DLPNO-CCSD(T)/CBS//B3LYP-D4 plus ωB97M-V/SMD solvation gives the aqueous cleavage of the Si-O bond of Si(OH)3-OH by water (helped by F⁻) (3 further explicit waters, etchant at 1 mol/L, associative path) (remark: this method missed its lab check) a ΔG of the reactant complex vs. separated reactants (25 °C) of 9.7 kJ/mol, a ΔG‡(TS1) relative to separated reactants (Si–O formation + 2 H transfers, 25 °C) of 90.8 kJ/mol, a Gibbs energy change from the separated reactants to the first intermediate (adduct) at 25 °C of 63.6 kJ/mol, a free energy at 25 °C of the second activated complex (2 hydrogen transfers) relative to the sum of the individual reactant free energies of 82.1 kJ/mol, a Gibbs free energy of the second intermediate (adduct) relative to the separated reactants at 25 °C of 62.7 kJ/mol and a Gibbs free energy of TS3 (Si-O bond cleavage) relative to the separated reactants at 25 °C of 66.5 kJ/mol.
RPBE predicts that the B–vacancy complex in nickel [Fm-3m, #225] (ferromagnetic, B next to 8 Ni) has a partial charge on boron from Bader analysis of -0.16 e, a Bader atomic volume of boron of 9.2 Å³, a B magnetic moment of 0.03 μB and a net magnetic moment change vs. the perfect lattice of -2.3 μB.
PBEsol + harmonic transition-state theory on rescaled r2SCAN geometries and vibrations gives C(i) diffusion in Mo3Al [Pm-3n, #223] (remark: not checked against measurements) a log₁₀[D(100 °C)/(m² s⁻¹)] of -15.0, a log₁₀[D(400 °C)/(m² s⁻¹)] of -11.4, a log₁₀[D(800 °C)/(m² s⁻¹)] of -9.7, an activation energy for diffusion from the Arrhenius slope at 400 °C of 0.61 eV and a log10 of the diffusion pre-exponential factor D_0 (m²/s) at 400 °C of -6.9.
harmonic transition-state theory on RPBE//rev-vdW-DF2 predicts that Si3H8(ads) → SiH3SiH2SiH2(ads) + H(ads) on Si-terminated NbSi2(10-12), CH3-precovered at 7.8 nm⁻² (1.53 nm² cell) (remark: the surface itself rearranges; it may split as it lands; may include a further rebuilding of the surface; getting through the layer probably has a higher barrier; the reactant is unbound in this method, so this means little) has a log₁₀ of the forward rate constant k_f (s⁻¹) at 200 °C of 3.0, a log₁₀ of the forward rate constant k_f (s⁻¹) at 300 °C of 4.4 and a log₁₀ of the forward rate constant k_f (s⁻¹) at 400 °C of 5.3.
r²SCAN predicts that an O atom (neighbours In at 2.08 Å (which has 5 O), In at 2.10 Å (6 O), In at 2.13 Å (5 O); 2.38 Å from the defect) at an O vacancy (charge +2; the missing O was bonded to 3 In and 1 Ga; nearest metals In at 2.1 Å, Ga at 2.2 Å, In at 2.3 Å, In at 2.6 Å and Ga at 3.4 Å) in amorphous In-Ga-O with In:Ga = 1:1 (remark: not checked against measurements; a learned potential made the glass; without the cell's charged background, about 0.2 eV higher per unit of positive charge; with the core hole its sign may differ) has an initial-state oxygen 1s core-electron binding energy minus its mean value in the film without defects of 0.19 eV and a defect-induced initial-state shift in the O 1s binding energy of the same atom of 0.91 eV.
optB88-vdW on rev-vdW-DF2 geometries gives an ordered monolayer of the thiol C6HF5S (R-SH → RS* + ½ H2, R = pentafluorophenyl) on clean TiN(100) surface (2.8 molecules per nm², 1 per cell) (remark: not checked against measurements; noisy by about 0.05 eV) a work function of the surface without the monolayer of 3.20 eV.
PBEsol on HSE06 geometries predicts that the hafnium-vacancy pair (Hf(Ge)–V(Ge)) in alpha-quartz germanium(IV) oxide [P3121, #152] (charge -1, spin 1/2, about C1 symmetry, nucleus: Ge with 4 O at 1.70 to 1.78 Å, 4.01 Å from the atom with the most spin) (remark: the isotropic part lacks core polarization) has an isotropic ⁷³Ge hyperfine constant of -1.04 MHz and a uniaxial part (A∥ − A_iso)/2 of the Ge-73 hyperfine tensor of -0.23 MHz.
rev-vdW-DF2 gives the reaction RuO4* → RuO3* + O* on Ru/Si-terminated CsCl-type RuSi(110) precovered with 6.2 Cl per nm² (0.97 nm² cell) (remark: the saddle has no imaginary mode on a rigid slab; the surface itself rearranges; the layer rearranges into a higher form than its reference, and a lower one may exist; the search may have missed a lower arrangement of the layer) a length of the breaking Ru-O bond in the transition state of 2.37 Å, a q_Bader(ads) at the TS of -4.44 e and a ΔZPE‡ (forward) of -0.02 eV.
rev-vdW-DF2 + harmonic transition-state theory predicts that inward diffusion of B at the Al-terminated γ-TiAl(110) surface (indices of the four-atom cell, 1.5 B atoms/nm², from its most stable site on the surface to that up to 2.15 Å deep) (remark: not checked against measurements) has a log₁₀(k/s⁻¹) at 200 °C of 1.9, a log₁₀(k/s⁻¹) at 300 °C of 3.8 and a log₁₀(k/s⁻¹) at 400 °C of 5.2.
r²SCAN predicts that N_C at the (111) intrinsic stacking fault in carbon [Fd-3m, #227] (charge 0, with its carrier, as in a heavily doped crystal) has a magnetic moment of N at the site nearest the fault plane of 0.17 μB and a μ(N) far from the fault of 0.18 μB.
harmonic transition-state theory on RPBE//rev-vdW-DF2 gives the reaction Ni(acac)2* → Ni(CH3C(O)CHC(CH2)O)(acac)* + H* on Ni/Si-terminated NiSi(111) precovered with 1.3 acac per nm² (1.54 nm² cell, acac: acetylacetonate) (remark: may be too fast, as any rise to the separated fragments isn't counted; the reactant is unbound in this method, so this means little) a log₁₀ of the forward rate constant k_f (s⁻¹) at 200 °C of 0.0, a log₁₀ of the forward rate constant k_f (s⁻¹) at 300 °C of 2.2 and a log₁₀ of the forward rate constant k_f (s⁻¹) at 400 °C of 3.8.
GGA-PBEsol predicts that the band of the antisymmetric C-H stretch of CH3 bonded to S (2 modes per cell) at the reacting site after the step OH* + MeSO3H → O3SMe* + H2O on OH-covered monoclinic HfO2(-111) (2.3 terminal OH nm⁻², 2.3 bridging OH nm⁻²) (1.3 nm² cell) (remark: such values missed their lab check in r2SCAN+rVV10; the product may have lower forms) has an intensity-weighted harmonic frequency ΣI_iω_i/ΣI_i of 3092 1/cm.
r2SCAN+rVV10 gives a neutral B atom on In's site in H-passivated InP(001) with a 2×2 reconstruction (one H on each dimer, 1.39 nm² cell) a mean distance from B in the second atomic layer to its bonded host neighbours of 2.07 Å, a mean B-host bond length, fourth atomic layer of 2.05 Å, a mean bond length ⟨d(B–host)⟩ for B at a site in the 6th atomic layer of 2.08 Å, a mean length of the B atom's bonds to the host (in the eighth atomic layer) of 2.07 Å and a mean length of the B atom's bonds to the host (in the tenth atomic layer) of 2.08 Å.
RPBE on r2SCAN geometries predicts that Ir on Co's site in CoSi2 [Fm-3m] (rich limits set by the pure elements or spontaneous vacancies, ignoring other compounds) (remark: not checked against measurements) has a solution energy of Ir under Co-rich conditions, relative to bulk Ir of 0.01 eV and a solution energy of Ir under Si-rich conditions, relative to bulk Ir of -1.23 eV.
LAK on r2SCAN geometries gives a Ga atom (bonded to 4 O; 3.80 Å from the defect) at interstitial H (charge -1; as H on metal; nearest metals Zn at 1.6 Å, Zn at 1.8 Å, Zn at 2.6 Å, Ga at 2.9 Å and Ga at 3.4 Å) in amorphous indium gallium zinc oxide with an atomic ratio of In:Ga:Zn = 1:3:6 (remark: such values missed their lab check; a learned potential made the glass; usually not the lowest form at this charge; includes a lasting rearrangement of the glass) a C_Q(⁷¹Ga) of 13.8 MHz.
HSE06 on r2SCAN geometries predicts that an O atom (bonded to 4 In; 3.38 Å from the defect) at interstitial H (charge +1; as a hydroxyl; nearest metals In at 2.3 Å, In at 2.6 Å, In at 2.7 Å, In at 2.7 Å and Ga at 3.0 Å) in amorphous In-Ga-O with In:Ga = 2:1 (remark: such values missed their lab check; a learned potential made the glass) has a C_Q(¹⁷O) of 2.03 MHz.